Task: estimate the r2SCAN+rVV10 result for monoclinic P21/c HfO2 with 6.25% cation-site Gd doping and 1.56% of O sites vacant for charge compensation (in-plane cell vectors of the polar phase's (111) plane scaled by +2% biaxial strain, own orientation of lowest energy, one special quasi-random Hf30Gd2O63 cell).
Answer: effective coordination number around Gd 6.7, mean Gd bond length 2.287 Å, effective coordination number around Hf 6.6, mean Hf bond length 2.120 Å, effective coordination number around O 3.3 and mean O bond length 2.124 Å

Q: What does r2SCAN+rVV10 give for Gd-substituted polar orthorhombic ZrO2 with Gd on 6.25% of cation sites and 1.56% of the O sites vacant to compensate it (in-plane cell vectors of the polar phase's (001) plane scaled by +1% biaxial strain, own orientation of lowest energy, one special quasi-random Zr30Gd2O63 cell)?
A: The effective coordination number around Gd is 6.9, the mean Gd bond length is 2.329 Å, the effective coordination number around Zr is 6.6, the mean Zr bond length is 2.146 Å, the effective coordination number around O is 3.3 and the mean O bond length is 2.151 Å.